formula, case, functional, remark, isotropic Zr-91 hyperfine coupling of the atom with the most spin (charge state +1) [MHz]
V_O near the m-ZrO₂(001)/a-SiO₂ interface, "interface 2 + 1.8 Å into m-ZrO₂, 3 zirconium neighbours", HSE06 hybrid DFT, one site in one model; this method missed its lab check, -78.2